First-principles data

| crystal | space group | expt. | theory | result |
|---|---|---|---|---|
| HoSeBr | Pmmn | - | r2SCAN+D4 | density 5.85 g/cm³; energy relative to competing phases -6 meV per atom |
| Hf-Fe-Ga compound Hf6FeGa2 | P-62m | - | PBEsol | density 12.58 g/cm³; energy relative to competing phases -7 meV per atom; density of states at the Fermi level 1.08 per eV per atom |
| bismuth indium telluride BiIn2Te3 | Immm | - | r2SCAN+rVV10 | density 7.23 g/cm³; energy relative to competing phases 59 meV per atom; cohesive energy Ec 2.87 eV/atom; density of states at the Fermi level 0.46 per eV per atom |
| MnP-type NiSi | Pnma | density 5.86 g/cm³ (B31 (MnP type)) | revTPSS | density 6.17 g/cm³; density of states at the Fermi level 0.24 per eV per atom |